DFT results

Compound  Symmetry  Theory  Remark  Energy of mixing from MgHg2STe2 and MgHg2SSe2 in the P3m1 structure [meV/atom]
Mg2Hg4S2Te3Se  Cm  DFT-LDA  doubtful: it includes the strain energy of another functional's geometry  -3.489